DFT results

HSE06-D3(BJ)//r2SCAN+rVV10 gives the reaction Zn(THF)* + 2 F* → Zn vacancy + ZnF2(THF)(g) at a top Zn atom (originally bonded to 4 F and 1 O) on surface-fluorinated wurtzite ZnO(10-10), θ(F) = 11.9 nm⁻² (1.34 nm^2 surface supercell) (remark: not checked against measurements; the surface is metastable, as it has a lower form) a desorption energy of the etch product of 2.73 eV.
RPBE//r2SCAN+rVV10 gives the reaction AlBr3* → Al vacancy + AlBr3(g) at a top Al atom (originally bonded to 5 F) on AlF3 (amorphous) (1.39 nm^2 surface supercell) (remark: not checked against measurements; a state may be metastable; one site of one small amorphous model) a desorption energy of the etch product of 0.84 eV.
rev-vdW-DF2//r2SCAN+rVV10 gives the reaction In(CH3)* + 2 F* → In vacancy + InF2(CH3)(g) at a top In atom (originally bonded to 6 F) on (01-12) InF3 (1.17 nm^2 surface supercell) (remark: not checked against measurements) a desorption energy of the etch product of 3.27 eV.
rev-vdW-DF2//r2SCAN+rVV10 gives the reaction Ga(dmae)* + 2 F* → Ga vacancy + GaF2(dmae)(g) (dmae = 2-dimethylaminoethoxide) at a top Ga atom (originally bonded to 3 F and 2 O) on fluorinated β-Ga2O3(010) with 11.6×10¹⁴ F/cm² (1.37 nm^2 surface supercell) (remark: not checked against measurements; the surface is metastable, as it has a lower form) a desorption energy of the etch product of 4.53 eV.
r2SCAN+rVV10 gives the reaction Zr(acac)* + 3 F* → Zr vacancy + ZrF3(acac)(g) at a top Zr atom (originally bonded to 6 F) on (100) surface of β-ZrF4 (1.54 nm^2 surface supercell) (remark: not checked against measurements) a desorption energy of the etch product of 4.32 eV.
ωB97M-V//r2SCAN+rVV10 predicts that the reaction HfBr4* → Hf vacancy + HfBr4(g) at a top Hf atom (originally bonded to 4 O and 3 Cl) on Cl-terminated (-111) surface of monoclinic HfO2 with 9.2 Cl atoms per nm² (1.31 nm^2 surface supercell) (remark: not checked against measurements; includes the strain of a crowded layer; may include a rearrangement of the surface) has a desorption energy of the etch product of 1.75 eV.
r2SCAN+rVV10 predicts that the reaction Hf* + 4 F* → HfF4(g) at the added Hf atom (originally bonded to 6 F) on HfF4(100) with one added HfF4 unit (1.52 nm^2 surface supercell) (remark: not checked against measurements) has a desorption energy of the etch product of 2.12 eV.
rev-vdW-DF2//r2SCAN+rVV10 gives the reaction Ni(PEt3)* + 2 Cl* → NiCl2(PEt3)(g) at the added Ni atom (originally bonded to 4 Cl) on NiCl2(10-14) with one added NiCl2 unit (1.44 nm^2 surface supercell) (remark: not checked against measurements; a structure isn't fully relaxed; another spin state is close in energy) a desorption energy of the etch product of 1.42 eV.
rev-vdW-DF2//r2SCAN+rVV10 gives the reaction Zr* + 4 F* → ZrF4(g) at the added Zr atom (originally bonded to 6 F) on β-ZrF4(100) with one added ZrF4 unit (1.54 nm² cell) (remark: not checked against measurements) a desorption energy of the etch product of 1.34 eV.
rev-vdW-DF2//r2SCAN+rVV10 predicts that the reaction MgI* + Cl* → Mg vacancy + MgClI(g) at a top Mg atom (originally bonded to 5 Cl) on (10-14) MgCl2 (1.56 nm^2 surface supercell) (remark: not checked against measurements) has a desorption energy of the etch product of 2.87 eV.
RPBE//r2SCAN+rVV10 predicts that the reaction Al(CH3)3* → Al vacancy + Al(CH3)3(g) at a top Al atom (originally bonded to 2 O and 2 F) on amorphous Al2O3 with 7.2 F/nm² (1.11 nm^2 surface supercell) (remark: not checked against measurements; a state may be metastable; one patch of a glass that a learned potential made; the surface is metastable, as it has a lower form) has a desorption energy of the etch product of 0.02 eV.
rev-vdW-DF2//r2SCAN+rVV10 predicts that the reaction ZrI4* → Zr vacancy + ZrI4(g) at a top Zr atom (originally bonded to already come out onto the surface, 6.4 Å from its site, and has 6 F) on fluorinated monoclinic ZrO2(-111), with 18.0 F per nm² (in a rebuilt form of the surface, 1.33 nm² cell) (remark: not checked against measurements; a state may be metastable; includes a rearrangement of the surface; the surface has many rebuilt forms, and lower ones may exist; the surface is metastable, as it has a lower form) has a desorption energy of the etch product of 1.66 eV.
rev-vdW-DF2//r2SCAN+rVV10 predicts that the reaction CoH* + Cl* → Co vacancy + CoHCl(g) at a top Co atom (originally bonded to 5 Cl) on CoCl2(10-14) (1.49 nm² cell) (remark: not checked against measurements; a structure isn't fully relaxed; another spin state is close in energy; its electronic state is in doubt) has a desorption energy of the etch product of 2.21 eV.